{"formula": "karrooite (MgTi2O5)", "sg": "Cmcm", "xc": "DD-r²SCANH", "excess of the least direct gap over the band gap by DD-r2SCANH [eV]": 0.05}